r²SCAN+rVV10 gives the ligand transfer O* + SiF4 → O-SiF3* + F*, which hands F to a top In atom (originally bonded to 5 O) on clean In₂O₃(111), bixbyite (D5_3) structure (in-plane supercell area: 1.78 nm2) (remark: the ligand ends on another atom) a F-In distance in the product between the atoms that were meant to bond of 3.63 Å and a d(Si–O) of the new bond in the product of 1.61 angstrom.